DFT results

Si-Ge bond oxidation in an aqueous medium with H2SO5 as the oxidizing agent (SiGe represented by a SiH2(GeH3)-GeH3 cluster), 3 further explicit waters, etchant at 1 mol/L, its parts already together, one-step oxidation by LC-ωPBE-D3(BJ)/SMD//B3LYP-D4 (remark: this method missed its lab check; the change with temperature is unreliable; ωB97M-V's barriers for Ge and SiGe are far above those from measured etch rates) => per-bond log10 TST rate (rate in s⁻¹) for 1 M preassociated etchant at T = 80 °C -11.3, per-bond log10 TST rate (rate in s⁻¹) for 1 M preassociated etchant at T = 130 °C -9.4
a-In–Ga–Zn–O with cation ratio In:Ga:Zn = 2:1:1, O atom (bonded to 1 In, 1 Ga and 2 Zn; to 1 In, 1 Ga and 1 Zn without the defect; 2.70 Å from the defect) at an O vacancy holding two H (charge 0; as two H on metals; the missing O was bonded to 3 In and 1 Zn; nearest metals In at 2.0 Å, In at 2.2 Å, In at 2.3 Å, Zn at 3.1 Å and Ga at 3.6 Å) by HSE06 on r2SCAN geometries (remark: such values missed their lab check; a learned potential made the glass; the sign means little, as η is near 1) => C_Q (e²qQ/h) of ¹⁷O -2.82 MHz
gaseous CdF, name: cadmium monofluoride by ωB97M-V//ωB97X-D3(BJ) (remark: not checked against measurements) => vertical IP 8.98 eV, adiabatic ionisation potential (AIP) 8.90 eV, vertical first electron affinity 1.97 eV, adiabatic electron affinity (AEA) 2.11 eV, vertical photodetachment energy of the anion 2.33 eV
NbC [Fm-3m], Mo diffusing by the vacancy mechanism, on Nb's site, paired with a vacancy of Nb, rich limits set by the pure elements or spontaneous vacancies, ignoring other compounds by optB86b-vdW on r2SCAN geometries (remark: the same calculation in r2SCAN missed its lab check; diffusion in real samples may be far faster) => diffusion activation energy at the equilibrium vacancy concentration under Nb-rich conditions 8.11 eV, diffusion activation energy at the equilibrium vacancy concentration under C-rich conditions 7.98 eV
bond cleavage in adsorbed SiClN(C(CH3)(NCH(CH3)2))(CH(CH3)2) yielding the adsorbates iPr-amd and SiCl on silicon-terminated CoSi2(111), iPr-amd: N,N'-diisopropylacetamidinate by rev-vdW-DF2 => TS N···Si distance (bond cleavage) 2.87 Å, rigid-slab imaginary frequency at the first-order saddle point, given as a positive number 31 cm-1, q_ads(TS), net Bader charge -0.51 e, ZPE difference between transition state and initial state -0.05 eV
amorphous Si3N4 with 4.3 NH2 and 4.3 NH per nm², ethanethiol adsorbed, 1.16 nm² cell by transition-state theory on HSE06-D3(BJ)//r2SCAN+rVV10 (remark: not checked against measurements; one patch of a glass that a learned potential made; the slab has a lower form) => Arrhenius activation energy E_a,des for desorption of the intact molecule, T = 250 °C 0.66 eV, log10(k_des/s⁻¹) for molecular desorption at 150 °C 8.6, log10(k_des/s⁻¹) for molecular desorption at 250 °C 10.1, log10(k_des/s⁻¹) for molecular desorption at 350 °C 11.2, log10(k_des/s⁻¹) for molecular desorption at 450 °C 11.9
free-standing (101) slab of tetragonal (P42/nmc) HfO2 with 6 cation layers, indexed on a 3.6 × 3.6 × 5.2 Å cell, bare, doped with 1 La for Hf and 1 F for O per 45 Å² cell, dopants in the second cation layer by r2SCAN on r2SCAN+rVV10 geometries (remark: not checked against measurements; the doped film is only metastable) => solution energy (taking up hexagonal La2O3 and HF and giving off monoclinic HfO2 and H2O) -1.227 eV per La, ΔE_vac(doped) − ΔE_vac(undoped) with ΔE_vac taken as dopant-side face minus far face 0.41 eV
Al-substituted polar orthorhombic HfO2 with Al on 6.25% of cation sites, having compensating vacancies on 1.56% and uncompensated vacancies on 1.56% of its O sites, stress-free, one quasi-random Hf30Al2O62 cell, uniform polarization reversal with the polar and spacer layers swapping roles by DFT-LDA (remark: the same calculation in r2SCAN+rVV10 missed its lab check; real films switch at far lower fields) => E_c (intrinsic, max. path slope, forward) 13.2 MV/cm, intrinsic coercive field from the maximum slope of the switching path, backward 8.4 MV/cm